r2SCAN+U gives Li2Mn2O5 (#5) a calculated density of 4.17 g cm⁻³ and a formation energy ΔEcp relative to the most competing phases of 65 meV/atom. Measurements on LuAlO3 (Pnma) find a density of 8.34 g/cm³ (perovskite, single crystal). r2SCAN meta-GGA gives LuAlO3 (Pnma) a calculated density of 8.37 g cm⁻³, a formation energy ΔEcp relative to the most competing phases of 8 meV/atom and a cohesive energy (E_coh) of 6.90 eV per atom. r2SCAN meta-GGA predicts that BiNb2 (#139) has a calculated density of 9.75 g cm⁻³, a cohesive energy (E_coh) of 5.00 eV per atom and a density of states at the Fermi level of 0.40 per eV per atom. GGA-PBE gives Bi2INdO4 (#123) a calculated density of 7.91 g cm⁻³ and a formation energy ΔEcp relative to the most competing phases of -66 meV/atom. r2SCAN meta-GGA gives P10Si7Sr (#1) a calculated density of 2.69 g cm⁻³, a formation energy ΔEcp relative to the most competing phases of -5 meV/atom and a cohesive energy (E_coh) of 4.13 eV per atom. r2SCAN meta-GGA predicts that Na2AuAs (Cmcm) has a calculated density of 5.88 g cm⁻³, a formation energy ΔEcp relative to the most competing phases of -78 meV/atom and a cohesive energy (E_coh) of 2.70 eV per atom. In the lab, KO4Re (tetragonal, I41/a) shows a density of 4.68 g/cm³. r2SCAN+rVV10 predicts that KO4Re (#141) has a calculated density of 4.29 g cm⁻³, a formation energy ΔEcp relative to the most competing phases of 46 meV/atom and a cohesive energy (E_coh) of 5.40 eV per atom. r2SCAN meta-GGA gives H2Li4Mn3S6 (#5) a calculated density of 2.37 g cm⁻³, a formation energy ΔEcp relative to the most competing phases of 43 meV/atom and a cohesive energy (E_coh) of 3.61 eV per atom. r2SCAN+rVV10 gives Br4SeTl2 (#139) a calculated density of 5.67 g cm⁻³, a formation energy ΔEcp relative to the most competing phases of 52 meV/atom and a cohesive energy (E_coh) of 2.48 eV per atom. r2SCAN meta-GGA predicts that Au4In6Rb (#187) has a calculated density of 9.99 g cm⁻³, a formation energy ΔEcp relative to the most competing phases of 3 meV/atom, a cohesive energy (E_coh) of 2.95 eV per atom and a density of states at the Fermi level of 0.32 per eV per atom. GGA-PBEsol gives LaNiSn (#62) a calculated density of 8.14 g cm⁻³ and a density of states at the Fermi level of 0.67 per eV per atom. Experimentally, Bi2Se3 (R-3m) has a cohesive energy of 2.62 eV per atom (heats of formation). Experimentally, Bi2Se3 (tetradymite, R-3m) has a density of 7.51 g/cm³. r2SCAN+rVV10 predicts that Bi2Se3 (#167) (nonmagnetic calculation) has a calculated density of 7.03 g cm⁻³ and a cohesive energy (E_coh) of 3.00 eV per atom. r2SCAN+rVV10 predicts that BiNaO2 (#9) has a calculated density of 7.23 g cm⁻³ and a cohesive energy (E_coh) of 3.83 eV per atom. r2SCAN meta-GGA gives TiTa3BeB (Aem2) a calculated density of 12.16 g cm⁻³, a cohesive energy (E_coh) of 6.79 eV per atom and a density of states at the Fermi level of 0.487 per eV per atom. r2SCAN meta-GGA predicts that La5Rh3Sb2 (#199) (nonmagnetic calculation) has a calculated density of 7.89 g cm⁻³, a cohesive energy (E_coh) of 5.05 eV per atom and a density of states at the Fermi level of 0.49 per eV per atom. Experimentally, AsLa (Fm-3m) has a cohesive energy of 1039 kJ/mol (heats of formation). GGA-PBE gives rock-salt AsLa a calculated density of 5.98 g cm⁻³, a formation energy ΔEcp relative to the most competing phases of -318 meV/atom, a cohesive energy (E_coh) of 5.17 eV per atom and a density of states at the Fermi level of 0.064 per eV per atom.